Calculated properties

| Crystal | Space group | Case | Theory | Remark | Result | measured |
|---|---|---|---|---|---|---|
| Ge3 Si5 | Pmm2, No. 25 | biaxial ε$_{∥}$ = +2%, (001) plane | Tersoff (force field) | - | min. optical phonon freq. at Γ (imag. as negative) 116.4 1/cm | - |
| Al1 Cu2 In1 O4 | P$\bar{3}$m1, No. 164 | - | PBE | - | a 3.104 angstrom; unit-cell parameter c 11.65 angstrom; ρ$_{calc}$ 5.689 g/cm3; average distance from each atom to its closest neighbor 1.917 angstrom | - |
| As3 Ga4 Sb1 | P$\bar{4}$3m, No. 215 | constrained to the In$_{4}$SbAs$_{3}$ lattice | HSE06 | - | calculated bandgap energy 0.00 eV | GaAs0.75Sb0.25 (alloy, F-43m): band gap 1.08 eV (film, 300 K, photoemission) |
| antifluorite dilithium telluride | - | -4.5% strain along [001], no Poisson relaxation | PET-OMAD-S (machine-learned potential) | - | total energy per atom referenced to zero strain 6.242 meV/atom; applied uniaxial stress (σ > 0 for tension) -2.110 GPa | - |
| Ge5 Si3 | P3m1, No. 156 | P = 2 GPa | PET-MAD-S 1.6 (machine-learned potential) | without LO-TO splitting | top zone-centre optical mode 489 1/cm | - |
| CdHgSe2 | Pmn21 | - | r²SCAN | without LO-TO splitting | top zone-centre optical mode 184 1/cm | - |
| WSiC2 | P3m1 | - | MACE-MPA-0 (machine-learned potential) | without LO-TO splitting | top zone-centre optical mode 732 1/cm | - |
| C2 Si1 Ti1 | P3m1, No. 156 | P3m1 site ordering, fraction of unlike pairs = 38% | PBE | - | ρ$_{calc}$ 3.506 g/cm3; average distance from each atom to its closest neighbor 1.938 angstrom; a 3.212 angstrom; unit-cell parameter c 21.20 angstrom | - |